Simulation summary

Crystal  Method  Remark  Shortest bond from adsorbate Si to surface Mo [Å]  Si-Cl bond length within the adsorbate [Å]
SiCl on Mo(321)  rev-vdW-DF2  some starts fell apart, so it may be short-lived  2.51  2.12